Computed values

According to GGA-PBEsol, YSc2InN4 [Pmmm, No. 47] (remark: doubtful) has an average ε∞ of 10.64 and a n∞ (orientational average) of 3.262.
At the HSEsol level, L12-ordered AgCu3 shows a Hill shear modulus of 46.88 GPa, a VRH Young's modulus of 125.9 GPa, an elastic stiffness constant C11 of 164.7 GPa, an elastic stiffness constant C12 of 117.4 GPa, an elastic stiffness constant C44 of 73.98 GPa and a polycrystalline Poisson's ratio ν (Hill average) of 0.343.
According to DFT-LDA, Pb3Cd2S2Se3 [R3m, No. 160] has a theoretical direct band gap of 0.588 eV.
At the PET-OMAD-S (machine-learned potential) level, Au3Cd2 [I4/mmm, No. 139] (remark: doubtful: it relaxed to a cell whose proportions differ from the given one's by over 8%; without LO-TO splitting) shows a highest-frequency Γ mode without LO–TO splitting of 140 1/cm.
According to GGA-PBEsol, Rb3CdH5 [I4/mcm, No. 140] has a V/N of 20.6 Å³/atom.
According to r2SCAN meta-GGA, Ag5Pd [P-62m, No. 189] has a ΔHf of -0.04 eV per atom.
At the r2SCAN meta-GGA level, ZnWO4 [P2/c] (-2% uniaxial strain along [010]) shows a lowest optical phonon frequency at Γ (imaginary shown as negative) of 89.65 1/cm.
According to DFT-LDA, SrGa6 [P4/mmm, No. 123] has a DOS within ~0.2 eV of EF of 0.348 states/eV per atom.
At the WC level, CaGeTeSe [P2/m, No. 10] shows an effective mass of electrons of 0.20 m0.
According to GGA-PBEsol, TiMoGe [I4/mmm, No. 139] (remark: without LO-TO splitting) has a highest-frequency Γ mode without LO–TO splitting of 288 1/cm.
According to mTASK, MgZnCd2Te4 [Cm, No. 8] has a harmonic mean of the directional hole effective masses of 0.331 m0.
According to HISS+SOC, Nb2WVC4 [Cm, No. 8] has a theoretical energy band gap of 0.00 eV.